Simulation summary

Formula  Symmetry  System  Method  Remark  Result  measured
Bi2RuFeO6  R3  Cd substituting for Ru, 1 in 4  GGA-PBE  not the ground state; doubtful  lattice constant a 5.710 Å; lattice constant c 14.23 Å; mean distance from the doped site to its 6 nearest neighbours 2.314 Å; change in volume per atom 4.372 %  -
Pt2Ge  P31m  -  LDA  -  density of states within about 0.4 eV of the Fermi level 0.225 states/eV per atom  -
Au4In4SbSn3  Pm, #6  -  MACE-MPA-0 (machine-learned potential)  -  volume 25.7 Å³ per atom  -
Pd2GeSi  Pmc21  (010) surface, 12.6 Å film  optB86b-vdW  doubtful  density of states within about 0.2 eV of the Fermi level 0.391 states/eV per atom  -
2H-niobium disulfide  -  2D slab, 2-layer  LDA  -  work function 6.32 eV  -
ordered Mg0.25Cd0.75S0.375Se0.625  Cm, #8  -  PET-OMat-S (machine-learned potential)  -  volume 27.7 Å³ per atom  -
hcp cadmium  -  (10-10)-oriented surface, film thickness 7.6 Å  CHGNet 0.3.0 (machine-learned potential)  -  surface energy 0.19 J/m²  Cd (phase not stated): mean surface energy = 0.67 J/m² (573 K)
CdS3Sn  R32, #155  bismuth replacing tin, 1 in every 6 substituted  GGA-PBEsol  doubtful  density of states within about 0.4 eV of the Fermi level 0.171 states/eV per atom  -
ordered Ge0.75Si0.25  P3m1, #156  manganese replacing silicon (site 2 of 2), 1 in every 8 substituted  GGA-PBEsol  doubtful  substitution energy 1.80 eV  -
Re3W4  I4mm, #107  tantalum replacing tungsten (site 2 of 4), Ta doping level: 12.5%  LDA  -  lattice constant a 3.121 Å; lattice constant c 21.89 Å; mean distance from the doped site to its 8 nearest neighbours 2.722 Å; change in volume per atom 0.669 %  -
ordered AlP0.75Sb0.25  R3m, #160  germanium replacing aluminum (site 4 of 4), 1 in every 16 substituted  optB88-vdW  doubtful: it includes the strain energy of another functional's geometry  substitution energy 2.07 eV  -
GaIn2P3  I-4m2, #119  (100)-oriented surface, film thickness 8.1 Å  r2SCAN+D3(BJ)  -  electron affinity 3.99 eV  -